First-principles data

PbGe3SSe3 (space group R3m, rhombohedral) | DFT-PBE | electron effective mass m* 0.41 m_e